| Compound | Symmetry | System | Method | Remark | Result |
|---|---|---|---|---|---|
| Sc2IrCoGa4 | Amm2 | (010) surface, 6.1 Å film | r2SCAN | - | DOS within ~0.2 eV of EF 0.750 states/eV per atom |
| (100) CoSc2Si2 surface | P4/mbm | t_film = 9.1 Å | PBEsol | - | DOS within ~0.2 eV of EF 0.778 states/eV per atom |
| TiAu2Cu | P4/mmm | (110) surface, 4.2 Å film | PBEsol | - | DOS within ~0.2 eV of EF 0.770 states/eV per atom; spin polarization near EF 30.57 % |
| (110) AuCuHfTi surface | P4mm | t_film = 4.6 Å | LDA | doubtful | DOS within ~0.2 eV of EF 1.112 states/eV per atom |
| Hf2MgS4 | C2/m | - | HSE06 | - | DOS within ~0.2 eV of EF 0.298 states/eV per atom |
| (100) MnPd10 surface | C2/m | t_film = 13.4 Å | vdW-DF2 | - | DOS within ~0.2 eV of EF 1.564 states/eV per atom; spin polarization near EF 2.25 %; maximum local spin moment 3.798 μB |
| CuGeTi | P6_3mc | - | r2SCAN+SOC | - | DOS within ~0.2 eV of EF 0.429 states/eV per atom |
| MgRuGa | I4mm | (110) surface, 13.5 Å film | HSEsol+SOC | - | DOS within ~0.2 eV of EF 0.331 states/eV per atom |
| (10-11) Pt2Sn3 surface | R-3c | t_film = 11.1 Å | HSE06 | doubtful | DOS within ~0.2 eV of EF 0.416 states/eV per atom |
| (10-10) La3Mg3PdPt2 surface | P-62m | t_film = 6.6 Å | HSEsol | - | DOS within ~0.2 eV of EF 0.577 states/eV per atom |
| GaMg3 | - | (111) film, thickness ≈ 12 Å, Sn substituted for the outermost Ga | MVS | doubtful: the run may have ended in a false, metastable or unconverged electronic or spin state | DOS within ~0.2 eV of EF 0.330 states/eV per atom |
| (10-10) Al3La3Si2Zn surface | P-62m | t_film = 12.5 Å | PBEsol | - | DOS within ~0.2 eV of EF 0.381 states/eV per atom |
| (100) NO5Sc5 surface | C2/m | t_film = 4.7 Å | HSE06 | - | DOS within ~0.2 eV of EF 0.263 states/eV per atom |
| (110) CuFeO surface | P4/nmm | t_film = 8.0 Å | optPBE-vdW | not the ground state | DOS within ~0.2 eV of EF 0.759 states/eV per atom; spin polarization near EF -52.82 %; maximum local spin moment 3.185 μB |
| (001) Ge2Pt3Si2 surface | C2/m | t_film = 5.0 Å | r2SCAN+SOC | doubtful | DOS within ~0.2 eV of EF 0.594 states/eV per atom |
| (010) SiW2 surface | Fddd | t_film = 8.4 Å | PBEsol | - | DOS within ~0.2 eV of EF 0.737 states/eV per atom |